Computed values

| crystal | space group | case | theory | result |
|---|---|---|---|---|
| Fe3GaSi2 | P6/mmm, hexagonal | wavelength: 413, thickness: 10 | r2SCAN meta-GGA | b* value 6; CIE 1976 a,b chroma 6; solar absorptance of a flat surface 46 %; visible light transmission (VLT) at 10 nm film thickness 23 %; photon-energy span of the hyperbolic band 0.00 eV; reflectivity difference ΔR between polarisations at λ = 413 nm 9 points |
| Mg2GaSbN4 | Pmn21 | - | TASK | theoretical E_g^dir − E_g (TASK) 0.00 eV |